Calculated properties

Ca4 In1 Li2 O8 Tl1 (space group I4mm, No. 107) by r2SCAN+rVV10 -> ΔEf -2.4 eV per atom
intermetallic Ni2InAl (space group Fm-3m, No. 225) by r2SCAN meta-GGA -> ΔEf -0.3 eV per atom
B12 Cs2 H12 (space group Fm-3, No. 202) by r2SCAN meta-GGA -> ΔEf -0.4 eV per atom
Pt2B (platinum boride) (space group Pnnm, No. 58) by r2SCAN meta-GGA -> ΔEf -0.2 eV per atom
N1 Nb1 O5 (space group C2/c, No. 15) by rev-vdW-DF2 -> ΔEf -1.5 eV per atom
Ca8SnN2 (space group Immm) by r2SCAN+rVV10 -> ΔEf -0.7 eV per atom
intermetallic Ti2Co3Ni3 (space group P-6m2, No. 187) by r2SCAN meta-GGA -> ΔEf -0.3 eV per atom
Cl1 Mg1 Sb1 Sr1 (space group P63mc, No. 186) by r2SCAN+rVV10 -> ΔEf -1.6 eV per atom